First-principles data

Cu2 Ni1 Zn1(111) surface (P4/mmm) by RPBE → DFT (RPBE) adsorption energy for C* 3.39 eV, DFT-RPBE CH₃ adsorption energy 0.99 eV, C adsorption energy minus CH₃ adsorption energy (RPBE) 2.41 eV
Mn3 Sb2 Tc1(001) surface (P4̄m2) by RPBE → DFT (RPBE) adsorption energy for C* 3.40 eV, DFT-RPBE CO adsorption energy -0.74 eV, C adsorption energy minus CO adsorption energy (RPBE) 4.14 eV
Ir1 Sb1 Te1(100) surface (P2₁3) by RPBE → DFT (RPBE) adsorption energy for C* 3.70 eV, DFT-RPBE CH₃ adsorption energy 0.83 eV, C adsorption energy minus CH₃ adsorption energy (RPBE) 2.87 eV
hexagonal Ni₃N(112̄1) surface by RPBE → DFT (RPBE) adsorption energy for C* 1.52 eV, DFT-RPBE CH₃ adsorption energy 0.36 eV